Computed values

SnGeSi2O8 in P2/m (+1.2% biaxial strain in the (001) plane) was studied in MACE-MPA-0+D3(BJ) (machine-learned potential), where its volume equals 9 Å³ per atom. Fe2Pd3Ag3 in P4mm was studied in SevenNet-l3i5 (machine-learned potential), where its volume equals 15 Å³ per atom. monoclinic Tl2CrV3O8 in C2/m, monoclinic was studied in PBE+U, where its volume equals 13 Å³ per atom. Hg2SeTe in P-4m2 was studied in PBE+D3(BJ), where its volume equals 32 Å³ per atom. Within PBE, Ti2TaVSi8 in C222 is found to have a volume of 14 Å³ per atom. monoclinic HfTaNb2N4 in P2/m, monoclinic (under an applied pressure of 5 GPa) was studied in PBEsol, where its volume equals 11 Å³ per atom. monoclinic Ge2Si in C2/m, monoclinic was studied in GFN1-xTB (tight binding), where its volume equals 24 Å³ per atom. Within LDA, trigonal HgZnS2 in P3m1, trigonal is found to have a volume of 22 Å³ per atom.